* MoPb$_{2}$(0001) [P6$_{2}$22, No. 180], 7.6 Å thick film: DFT (PBE) (remark: doubtful: it includes the strain energy of another functional's geometry) surface formation energy 0.65 J m⁻²
* ZrTiO4 [C2/m], (001) surface, 19.4 Å film: AM05 conduction band minimum below the vacuum level 4.99 eV